First-principles data

1. GaN, V_N-Mg_Ga associate, defect charge of +2: r²SCAN (remark: such values missed their lab check) N 1s BE(defective) − BE(pristine), initial state only, 2-atom mean for the lower-valued of 2 kinds of site at 2.4 Å from the defect centre 0.00 eV, initial-state N 1s core-level binding energy shift relative to the pristine crystal for an atom 2.4 Å from the defect center (higher value of 2 inequivalent site types at that distance) 0.08 eV, ΔE_B(N 1s) relative to the perfect crystal (initial state, mean of 3 atoms 3.4 Å from the defect centre) 1.10 eV, ΔE_B(N 1s) relative to the perfect crystal (initial state, mean of 2 atoms 4.2 Å from the defect centre) 1.12 eV